Simulation summary

1. InKCl3 (R-3): vdW-DF-C09 G_Hill 3.65 GPa, Hill-averaged Young's modulus 10.34 GPa, elastic tensor component C11 40.02 GPa, elastic tensor component C12 24.56 GPa
2. IrRh2In3, (010) film, about 13 Å thick ({110} on the underlying cubic axes): HSE06 work function Φ 4.6 eV
3. Sr2AlNbO6 (Fm-3m), Te substituting for Al, 1 in 4: r²SCAN+rVV10 energy of substitution 10.4 eV
4. SrPtPd2As (C2/m), Ca substituting for Sr, 1 in 6: HSEsol near-Fermi-level density of states (DOS, window half-width ≈ 0.4 eV) 0.346 states/eV per atom
5. KTaO3 (Pm-3m): r²SCAN median energy of optical transitions 6.640 eV
6. Sn2Fe2OsRuZr2 (P-42m): HSE06 enthalpy of formation -0.2 eV/atom
7. Sn4ZnRh2 (R-3m), neutral Sn interstitial (Sn(i)), relative to the pure elements, supercell of 28 atoms: optPBE-vdW (remark: doubtful: it includes the strain energy of another functional's geometry) defect formation enthalpy ΔHf 1.6 eV
8. Ti2HfN (Cmmm): HSE06 near-Fermi-level density of states (DOS, window half-width ≈ 0.4 eV) 0.329 states/eV per atom